DFT results

| Formula | Symmetry | Case | Functional | Remark | Surface energy [J/m^2] |
|---|---|---|---|---|---|
| Zr2Be2Tl | #127 | (110) slab | r2SCAN | - | 1.95 |
| Bi4Al2S9 | #165 | (0001) slab | r2SCAN+rVV10 | - | 0.31 |
| anti-PbCl2-type Cs2Se | - | (112) slab | r2SCAN+rVV10 | - | 0.33 |
| Ca2HgCdS4 | #121 | (001) slab | r2SCAN+rVV10 | - | 0.67 |
| BiTaO4 | #60 | (100) slab | r2SCAN+rVV10 | - | 0.73 |
| Pd4Cu3 | C2/m | (10-1) surface | r2SCAN | perhaps lowered by a distortion | 1.60 |
| Na5Ag2Tl5 | #166 | (01-18) slab, another cut | r2SCAN | - | 0.43 |
| LaTeCl | Pnma | (001) surface | r2SCAN+rVV10 | - | 0.57 |
| Nb3B2 | #127 | (001) slab | r2SCAN | - | 3.49 |
| TiTa6W5 | #38 | (012) slab | r2SCAN | - | 3.01 |
| Hf4MoIr3 | #139 | (103) slab | r2SCAN | - | 2.39 |
| Nb4SiC3 MAX phase | - | (10-12) slab | r2SCAN | - | 2.17 |